Computed values

Crystal; System; Method; Remark; Result
bare, unpassivated NiSi(010) (space group No. 62, Pnma setting, b shortest); "surface Ni atom (bonded to 6 Si, and to N of the adsorbate; 1.7 Å below the adsorbate-free surface's top heavy atom) beside adsorbed atomic N, areal coverage of 0.89 per square nanometer"; PBEsol ΔSCF on r2SCAN+rVV10 geometries; "its lab check passed, but had no case like this; the thin slab distorts; the surface is metastable, as it has a lower form; its calibration, in a metal, may not carry over"; Ni 2p3/2 binding energy (referenced to the Fermi level, calibrated to one measured line) 853.27 eV
clean NiAl(110) surface; "surface Ni atom (bonded to H, 6 Al and 4 Ni; 0.2 Å below the adsorbate-free surface's top heavy atom; one of 2 alike) beside reacted HBr (split into Br (on Al and Ni) and H (on Ni)), areal coverage of 1.08 per square nanometer"; r2SCAN ΔSCF on r2SCAN+rVV10 geometries; "its lab check passed, but had no case like this; other products may be lower"; "Ni 2p3/2 binding energy (referenced to the Fermi level, calibrated to one measured line) 852.77 eV; XPS chemical shift of Ni 2p3/2 from the substrate component -0.10 eV; initial-state contribution to the substrate-referenced nickel 2p3/2 binding-energy shift -0.11 eV; final-state relaxation term in BE(Ni 2p3/2) − BE(substrate Ni 2p3/2) 0.01 eV"